DFT results

crystal & symmetry & theory & remark & result \\
\hline
rhombohedral Ca3Mg2Ni13 & R-3m & r2SCAN & - & maximum local magnetic moment 0.53 Bohr magnetons; μ_0M_s 0.21 T; absolute DOS spin polarization at E_F 40 %; energy change from FM to the most stable non-FM ordering 21 meV per magnetic atom \\
monoclinic La7Cu16FeO32 & C2 & r²SCANh & the magnetic order is undecided & maximum local magnetic moment 4.01 Bohr magnetons; μ_0M_s 0.05 T; energy change from FM to the most stable non-FM ordering -24 meV per magnetic atom \\